formula, system, theory, remark, result
gas-phase reaction Hf(CH3)2Cp2 + cyclo[NHSiH2NHSiH2] → Hf(NHSiH2NHSiH2(cyclo[CHCHCHCHCH]))(CH3)2Cp, second reactant: a molecular model of a silazane ring of two Si; surface modeled: silicon nitride, PW6B95-D3(BJ)//ωB97X-D3(BJ), "not checked against measurements; the new group bends back onto the metal, which a surface may not allow; a structure keeps a stray imaginary mode", Δ_rH(298 K) 20.6 kJ mol⁻¹
non-crystalline InGaZnO4 formed by cooling at 270 kelvin per picosecond, "In atom (bonded to 6 O at 2.05 to 2.50 Å), defect-free, quenched sample 7", HSE06 on r2SCAN geometries, "such values missed their lab check, which had only other elements; a learned potential made the glass", C_Q(¹¹⁵In) 384 MHz
clean Si(111)-2×2 with adatoms, "band of the Si-H stretch of SiH bonded to four Si (one mode per cell) at the reacting site after the step SiH4(g) → SiH3* + H* (at an adatom and the nearest rest atom (bare Si and bare Si)), 1.5 nm² cell", GGA-PBEsol, "not checked against measurements; the product may have lower forms; rough, from few k-points", "integrated IR absorption intensity per cell, summed over both in-plane polarisations 1.4 km/mol"
2×2-reconstructed GaN(0001) surface with N adatoms and H coverage, "reaction In(CH3)3(g) + H* → In(CH3)2* + CH4(g) (exchange with a surface group; the molecule's C atom bonds to the surface group's H atom, and the rest of the molecule stays on the surface) at a surface N adatom, 1.05 nm² cell", r2SCAN+rVV10, not checked against measurements, E_a (relative to the adsorbed state) 1.33 eV; E_TS relative to separated reactants 0.40 eV; reverse barrier from the adsorbed products 1.53 eV; effective energy barrier including the desorption step (largest climb from any state to any later state) 1.33 eV
m-O2Zr, "W-for-Zr substitution, net spin 1 μB at charge +1 and 2 μB at charge 0", DD-r2SCAN, "the host also self-traps holes; from an extrapolated curve; such barriers missed their lab check, and real ones can be far lower", "classical barrier to hole trapping by the defect in charge state 0, from configuration-coordinate curves 2.48 eV"
amorphous In-Ga-Zn oxide (In:Ga:Zn = 2:2:1), O atom (of those within 4 Å) whose 1s level changes most at interstitial H (charge -1), r2SCAN meta-GGA, such values missed their lab check; a learned potential made the glass; some sites aren't minima in HSE06; some sites include a lasting rearrangement of the glass; most sites probably have a lower form, "unsigned ¹⁷O QCC (C_Q), avg. of the 3 O(3 In, 1 Ga) sites 1.97 MHz; size of the quadrupole coupling C_Q of ¹⁷O (mean over the 3 sites where it's bonded to 4 In) 2.61 MHz; unsigned ¹⁷O QCC (C_Q), avg. of the 3 O(1 In, 2 Ga) sites 4.97 MHz; size of the quadrupole coupling C_Q of ¹⁷O (mean over the 4 sites where it's bonded to 1 In, 1 Ga and 1 Zn) 4.52 MHz"
clean monoclinic HfO2(-111) surface, "one impact of a neutral 15 eV Ar atom, incident along the normal, aimed at a point 0.1 Å from the highest atom, which is O, on a line that passes 0.10 Å from O at the top and 1.82 Å from Hf 0.9 Å below the top, slab at 0 K", RPBE on r2SCAN geometries, "not checked against measurements; one trajectory, not a mean", reaction energy for initial slab + free projectile → relaxed slab + outgoing species at rest 2.44 eV
the reaction CH3CH(CH3)OH* → CH3CH(CH2)OH* + H* on Ir(111), -, harmonic transition-state theory on rev-vdW-DF2, this method missed its lab check on barriers, "log10 k_fwd (s⁻¹) at 200 °C 6.1; log10 k_fwd (s⁻¹) at 300 °C 7.2; log10 k_fwd (s⁻¹) at 400 °C 7.9; common logarithm of the rate constant of the back reaction in s⁻¹ per site, at 300 °C and unit coverages 5.5; common logarithm of the reaction probability per molecule striking the surface from the gas at 300 °C -2.4"
gaseous VBr2⁻, "quintet, anion of: vanadium dibromide", r2SCAN-D4//ωB97X-D3(BJ), -, electronic energy difference (triplet minus quintet) 0.60 eV
"In-Ga-Zn oxide (amorphous, 2:1:1 metal atomic ratio)", "O atom (bonded to 1 In and 3 Zn; 2.93 Å from the defect) at an O vacancy (charge 0; the missing O was bonded to 1 In, 1 Ga and 1 Zn; nearest metals Zn at 1.5 Å, Ga at 1.7 Å, In at 2.1 Å, Ga at 2.9 Å and Zn at 3.5 Å)", r2SCAN meta-GGA, such values missed their lab check; a learned potential made the glass, ¹⁷O quadrupole coupling constant (C_Q) -2.13 MHz; electric-field-gradient (EFG) asymmetry η 0.52
adsorbed Ni cluster of size n = 4 on Mo(110), "lowest form found, unreacted with the surface", RPBE, the same calculation in r2SCAN+rVV10 missed its lab check, "average adatom–adatom binding energy per atom of the cluster, isolated-adatom reference (positive = attractive) 0.18 eV; detachment energy of one atom to an isolated adatom 0.26 eV; formation energy per atom relative to the bulk metal -0.14 eV; E_b/n relative to isolated gas-phase atoms (positive = bound) 4.28 eV; energy to split into supported clusters of 2 and 2 atoms 0.33 eV"
"dissociative electron ionisation of an isolated CH2FCF3 molecule giving neutral CF3CH2, F⁺ and 2 outgoing electrons", "parent molecule: 1,1,1,2-tetrafluoroethane", ωB97M-V//ωB97X-D3(BJ), -, thermochemical threshold at 0 K 22.15 eV
t-phase Hf0.5Zr0.5O2 (P42/nmc) with 12.5% Ga (cation-site basis) and 3.12% compensating O vacancies (O-site basis), "clamped to the polar phase's (001) plane at +2% biaxial strain, in its own lowest orientation, one quasi-random Hf14Zr14Ga4O62 cell", GGA-PBEsol, "not checked against measurements; the tetragonal cell is distorted, and is tetragonal only on average", ⟨ε_∞⟩ 5.06
BuPO3H2 adsorbed on α-cristobalite SiO2(101) with 4.9 single silanols per nm², "coverage 0.61 per nm², intact", RPBE-D3//r2SCAN+rVV10, the same calculation in r2SCAN+rVV10 missed its lab check, adsorption energy E_ads (negative = exothermic) -1.17 eV
water-solvated [Zn(C8H4O4)(H2O)5] complex, "octahedral, singlet, ligand bound by 1 carboxyl O; ligand, in any protonation state: phthalate", ωB97M-V/SMD//B3LYP-D4 with no outer waters, -, Zn charge in Knizia's intrinsic atomic orbital scheme 1.56 e; intrinsic atomic orbital charge on the phthalate ligand -1.65 e; mean IAO fragment charge per aquo ligand 0.02 e; intrinsic atomic orbital (IAO) charge of the most positive hydrogen 0.435 e
amorphous In-Ga-Zn oxide (In:Ga:Zn = 5:1:3), "O atom (neighbours Ga at 1.85 Å (which has 4 O), Zn at 2.00 Å (4 O), In at 2.11 Å (6 O); 2.42 Å from the defect) at interstitial H (charge 0; as H on metal; nearest metals Zn at 1.7 Å, In at 2.2 Å, Zn at 2.6 Å, Ga at 3.0 Å and Ga at 3.2 Å)", r2SCAN meta-GGA, a learned potential made the glass; the structure isn't a minimum in HSE06; this form is never the stable one in HSE06, isotropic component of the ¹⁷O hyperfine tensor -34.1 MHz; ¹⁷O HFC tensor principal value of least magnitude -13.3 MHz; principal value of A(¹⁷O) with the second-largest magnitude -13.9 MHz; ¹⁷O hyperfine coupling A_zz (largest-magnitude principal value) -75.2 MHz